compound & symmetry & theory & heat of formation [eV/atom] \\
\hline
AsLiO$_{5}$Th$_{3}$ & #166 & r2SCAN & -2.7 \\